Simulation summary

PBEsol run on TiIr2In (I4/mmm) finished: DOS within ~0.2 eV of E_F = 0.287 states/eV per atom, average Fermi velocity = 6.988 10⁵ m/s, Voigt–Reuss–Hill shear modulus = 100.5 GPa, E_VRH = 263.6 GPa, second-order elastic constant C11 = 321.4 GPa, second-order elastic constant C12 = 179.1 GPa
PBEsol run on ScGa2AlN4 (Cmmm), +3% biaxial strain in the (010) plane finished: atomic volume = 9.9 A^3/atom
SevenNet-l3i5 (machine-learned potential) run on Rb2MgZn2Se4 (C2/m) finished: E_form = -1.02 eV/atom
HSE06 run on InZrPd2 (P4/mmm) finished: DOS within ~0.2 eV of E_F = 0.412 states/eV per atom, average Fermi velocity = 4.776 10⁵ m/s